Computed values

| compound | symmetry | case | method | remark | result |
|---|---|---|---|---|---|
| Cu3Al | Pmmn | Al on Cu's site paired with one Cu vacancy, with the a axis shorter than b | RPBE + transition-state theory with r2SCAN vibrations | the same calculation in r2SCAN missed its lab check on diffusion in compounds; a lower path may exist | log10 of the defect's own diffusion coefficient in cm²/s at 300 °C (along c) -9.4 |
| isolated neutral Mg–Hf diatomic system | - | lowest electronic state found, head-on collision, by centre-of-mass energy | scalar-relativistic Hartree-Fock | not checked against measurements | distance of closest approach (at 300 eV) 0.757 Å; distance of closest approach (at 1000 eV) 0.536 Å; distance of closest approach (at 3000 eV) 0.3693 Å |
| Si-terminated A15 Mo3Si(111) with a flat, clean surface | - | primitive surface cell | r²SCAN | not checked against measurements | fraction of electrons reflected into another band 0.67 |
| gas-phase reaction HfCl3(OtBu) → HfCl2(OtBu) + Cl | - | - | a collision-limit estimate on PBE0-D3(BJ) | not checked against measurements | log10 of an upper bound on the high-pressure rate constant in s⁻¹ (200 °C) -38.4; log10 of an upper bound on the high-pressure rate constant in s⁻¹ (300 °C) -28.6; log10 of an upper bound on the high-pressure rate constant in s⁻¹ (400 °C) -21.8 |
| *CF₃ → *CF₂ + *F over Cu(111) | - | - | harmonic transition-state theory on RPBE//rev-vdW-DF2 | - | log10 of the forward rate constant in s⁻¹ (200 °C) 6.4; log10 of the forward rate constant in s⁻¹ (300 °C) 7.6; log10 of the forward rate constant in s⁻¹ (400 °C) 8.4; log10 of the backward rate constant in s⁻¹ (300 °C, per site at unit coverages) 11.0 |
| low-density non-crystalline InGaZnO₄ (mass density 5.24 g/cm³) | - | O atom (bonded to 2 In, 1 Ga and 1 Zn at 1.90 to 2.35 Å), defect-free, quenched sample 7 | HSE06 on r2SCAN geometries | such values missed their lab check; a learned potential made the glass | quadrupole coupling C_Q of ¹⁷O 5.17 MHz |
| the gas-phase dissociation CF3NO⁺ → CF2NO + F⁺ | - | parent molecule: trifluoronitrosomethane | ωB97M-V//ωB97X-D3(BJ) | not checked against measurements | dissociation energy at 0 K 11.86 eV |
| gas-phase reaction CH3CH(OH)CH2NCH2 → CH2CHCH2NCH2 + H2O | - | - | PBE0-D3(BJ) | not checked against measurements | reaction enthalpy at 298 K 79.2 kJ/mol; reaction entropy at 298 K and 1 bar 159 J/(mol K) |
| a 7-layer stack of MoSe2 in AbA BcB CaC AbA BcB CaC AbA stacking | - | sites lettered from the bottom, anions in capitals | r2SCAN+rVV10 | not checked against measurements | interlayer binding energy (per interface) 21.79 meV/Å² |
| Ba-substituted perovskite SrTiO₃ (1 Ba on Sr sites per 4 formula units) | - | (001) film at -2% biaxial strain, space group Cmm2, pseudocubic axes a ≤ b, single domain at 0 K and fixed strain | r2SCAN+rVV10 with PBEsol's Born charges and ε∞ | this method missed its lab check; a very soft mode makes the permittivity uncertain normal to the film; for one orientation of the dopants; the cell is polar, so this may be a frozen ferroelectric's response; its symmetry isn't settled; omits the quantum motion that keeps real SrTiO3 non-polar | lower bound on the lowest principal static permittivity 37.0; middle principal static permittivity 96.5; highest principal static permittivity 101 |
| elementary step Ti(NH₃)Br₄* → TiBr₄* + NH₃* on TiN(100) with mixed N/Ti termination | - | - | RPBE//rev-vdW-DF2 | only an estimate, as no saddle converged | activation barrier from the adsorbed reactant 0.53 eV |
| In-Ga-Zn oxide (amorphous, 3:1:2 metal atomic ratio) | - | Zn atom (bonded to 5 O at 1.95 to 2.12 Å), defect-free, quenched sample 4 | r2SCAN with semicore states | such values missed their lab check; a learned potential made the glass | quadrupole coupling C_Q of ⁶⁷Zn -18.9 MHz |
| gas-phase dissociative electron attachment e⁻ + TiCl2(OEt) → TiCl2 + OEt⁻ | - | - | B2GP-PLYP-D3(BJ)//ωB97X-D3(BJ) | not checked against measurements | thermochemical threshold energy at 0 K 3.02 eV |
| (0001) face of ruthenium with 25% of its hcp hollows filled by oxygen in a 2×2 superstructure | - | N atom (bonded to N and C, and to Ru of the surface) of intact adsorbed benzotriazole, coverage 0.99 per nm² | r2SCAN+rVV10 | - | bond length N-N 1.35 Å; bond length N-C 1.36 Å; bond length N-Ru (to the surface) 2.05 Å; height above the adsorbate-free surface's top heavy atom 0.7 Å |
| a free-standing (010) film of 6 cation layers cut from polar orthorhombic (Pca21) ZrO2 | - | polar axis c, with 1 × (O added as a peroxide) on each face per 27 Å² cell | HSE06 on r2SCAN+rVV10 geometries | not checked against measurements; the k-mesh can miss a band edge | ionisation energy (mean of both faces) 8.04 eV; electron affinity (mean of both faces) 3.04 eV; calculated band gap (counting any surface states) 5.00 eV |
| fcc iridium | Fm3̄m | substitutional Mo atom (MoIr) | r²SCAN | the same calculation in PBEsol missed its lab check | isotropic principal value of the elastic dipole (positive if it expands the crystal) 2.3 eV |